DFT results

1. AlTaO4 in Pbcn: evGW0 calculated band gap 5.79 eV
2. NbBO₄ (110) covered by monoclinic ZrO₂ (110): r²SCAN+rVV10 with HSE06 band edges valence offset (film less substrate) 1.79 eV, conduction offset (film less substrate) 2.69 eV